Calculated properties

According to PBEsol, WAs (P4/nmm) (cell parameters taken from WSi) has a compression modulus of 335 GPa.

According to r2SCAN, Cu6Pd2Sn3Sb (Pmm2) (remark: doubtful: it includes the strain energy of another functional's geometry) has a formation energy from the elements of 0.03 eV per atom.

At the HSE06 level, Mn2FeGe3 (Cmmm) shows a calculated band gap of 0.00 eV.

At the vdW-DF-C09 level, Rh4AgCu (Amm2) (on the lattice of Co4AgCu) shows a density of states within about 0.2 eV of the Fermi energy of 1.437 states/eV per atom.